| Compound | Space group | System | Theory | Remark | Formation enthalpy [eV] |
|---|---|---|---|---|---|
| KBa$_2$TlI$_6$ | R3 | V$_\text{Ba}$[0] defect (site 2 of 2), 30-atom cell, from the pure elements | DFT (PBEsol) | - | 6.10 |
| YPdZnGe$_2$ | I$\bar{4}$m2 | Zn$_\text{Pd}$[0] defect, 25-atom cell, from the pure elements | SevenNet-0 (machine-learned potential) | - | 1.03 |
| CdSnAsSb | I2$_1$2$_1$2$_1$ | Sb$_\text{i}$[0] defect, 32-atom cell, from the pure elements | AM05 | doubtful: it includes the strain energy of another functional's geometry | 2.23 |
| Sb$_3$Se$_2$ | R$\bar{3}$m | Sb$_\text{i}$[0] defect, 35-atom cell, Sb-rich | HSE06+D3(BJ) | doubtful: it includes the strain energy of another functional's geometry | -0.12 |
| La2Ir4Sn3Ge | P-4m2 | neutral Ir interstitial, 30-atom cell, from the pure elements | MACE-MPA-0 (machine-learned potential) | - | 0.90 |
| CdHgSSe | Pmn2$_1$ | V$_\text{S}$[0] defect, 32-atom cell, from the pure elements | BLYP | doubtful: it includes the strain energy of another functional's geometry | 2.31 |
| Zn6S3Se2Te | Cm | neutral Te-on-S antisite (site 1 of 3), 36-atom cell, from the pure elements | DFT (PBEsol) | - | 1.06 |
| ZrTi3Fe4 | P4/mmm | neutral Ti-on-Zr antisite, 32-atom cell, from the pure elements | r2SCAN+rVV10 | - | -0.72 |
| NaIn2GaI4 | P2/m | neutral Ga vacancy, 32-atom cell, from the pure elements | PET-OMat-S (machine-learned potential) | - | 0.17 |
| MgY$_3$Pd$_4$ | P4/mmm | B$_\text{i}$[0] defect, 32-atom cell, from the pure elements | DFT (PBEsol) | - | 1.20 |
| Cs$_2$AgF$_5$ | P4/mmm | V$_\text{F}$[0] defect (5-fold site), 32-atom cell, from the pure elements | SevenNet-l3i5 (machine-learned potential) | doubtful: it relaxed to a cell whose proportions differ from the given one's by over 8% | 1.36 |
| In$_3$AlP$_4$ | R$\bar{3}$m | H$_\text{i}$[0] defect, 32-atom cell, from the pure elements | SevenNet-0 (machine-learned potential) | - | 0.67 |
| Mg$_6$Pd$_5$Sn | C2/m | V$_\text{Pd}$[0] defect (site 3 of 3), 24-atom cell, from the pure elements | OFR2 | doubtful: it includes the strain energy of another functional's geometry | 1.32 |
| Cs2AsBr5 | I4mm | neutral Cs vacancy, 32-atom cell, from the pure elements | DFT-LDA | doubtful: it includes the strain energy of another functional's geometry | 4.75 |
| V4AuSiC2 | P-6m2 | neutral Si-on-Au antisite, 32-atom cell, from the pure elements | DFT (PBEsol) | - | -0.34 |
| Y3In3Ga2N8 | Pm | neutral N vacancy (site 5 of 8), 32-atom cell, from the pure elements | r2SCAN meta-GGA | - | 2.04 |
| W$_2$Ru$_3$Co$_3$ | P$\bar{6}$m2 | W$_\text{Co}$[0] defect, 24-atom cell, from the pure elements | DFT-LDA | doubtful: it includes the strain energy of another functional's geometry | 0.52 |
| Sc$_3$AlO$_6$ | C2/m | Al$_\text{Sc}$[0] defect (6-fold site), 40-atom cell, from the pure elements | MACE-MPA-0 (machine-learned potential) | - | 1.12 |
| PdNiIn$_4$ | Fmmm | V$_\text{Pd}$[0] defect, 24-atom cell, from the pure elements | PET-OMat-S (machine-learned potential) | - | 1.09 |
| Sr$_4$P$_2$ClBr | P2/m | V$_\text{P}$[0] defect (site 2 of 2), 32-atom cell, from the pure elements | r2SCAN meta-GGA | - | 4.35 |
| ZrIBr$_2$ | Amm2 | Zr$_\text{I}$[0] defect, 32-atom cell, from the pure elements | r2SCAN+D3(BJ) | - | 5.66 |
| Hf$_4$IrZn$_3$ | Pmmm | Ir$_\text{Hf}$[0] defect (next to 8 Zn), 32-atom cell, from the pure elements | r2SCAN meta-GGA | - | 0.75 |
| InGa$_2$PAs$_2$ | Cm | V$_\text{P}$[0] defect, 36-atom cell, from the pure elements | vdW-DF2 | doubtful: it includes the strain energy of another functional's geometry | 1.66 |
| SnGe$_{11}$ | P31m | Sn$_\text{Ge}$[0] defect (site 1 of 5), 36-atom cell, Ge-rich | HSE06 hybrid DFT | doubtful: it includes the strain energy of another functional's geometry | -0.21 |